DFT results

| compound | symmetry | functional | result |
|---|---|---|---|
| MgAu2HfO4 | Pbcn | r2SCAN meta-GGA | net moment 0.00 μB per atom |
| BiTe<sub>15</sub>Zr<sub>8</sub> | C2/m, monoclinic | r2SCAN meta-GGA | energy of formation -0.95 eV per atom |
| GdLi<sub>2</sub>N<sub>3</sub>Si | C2/m, monoclinic | HSE06 hybrid DFT | computed band gap 3.13 eV |
| Cs16Ag7Bi8InBr48 | I4 | HSEsol | density 4.96 g/cm³; energy above competing phases 21 meV/atom |